Simulation summary

r2SCAN run on Sc₂Rh₃Au₃ (space group No. 99) finished: highest vibration at Γ, without the longitudinal shift = 250 cm⁻¹, lowest optical vibration = 80 cm⁻¹, frequency of Sc in step with its own copies = 205.7 cm⁻¹
r2SCAN run on D8m Mo₅Si₃(112) surface finished: work function = 4.20 eV
HSE06 run on Ca2HgCdS4 (space group I-42m) finished: net moment = 0.00 μB/atom
Boltzmann equation in r²SCAN+rVV10 run on Sn₂P₂Se₆ (space group No. 14) finished: share of the lattice thermal conductivity that is tunnelling between modes at 300 K by the Boltzmann equation in r2SCAN = 33.43 %, ratio of the best direction's lattice thermal conductivity to the worst's at 300 K by the Boltzmann equation in r2SCAN = 1.46, lattice thermal conductivity in its worst direction at 300 K by the Boltzmann equation in r2SCAN = 0.40 W/(m K), mean width of the phonons, as a share of their frequency, at 300 K by the Boltzmann equation in r2SCAN = 6.23 %, mean lattice thermal conductivity at 300 K by the Boltzmann equation in r2SCAN = 0.48 W/(m K)
HSE06 run on AgCu₂SbTe₄ (space group No. 82) finished: density = 6.03 g/cm³, energy above competing phases = 18 meV/atom
r²SCAN+rVV10 run on ZnScGaO₄ (space group No. 91) finished: bulk modulus = 183 GPa
r²SCAN+U run on CaCo2Tc2O8 (space group Imm2) finished: energy of formation = -1.73 eV/atom
r2SCAN run on Ca8Fe3N8 (space group C2/m) finished: width of the hyperbolic range of photon energy = 0.00 eV, chroma C* = 10, lightness L* = 55, redness a* = 0.00, yellowness b* = -10, share of sunlight that a flat surface absorbs = 76 %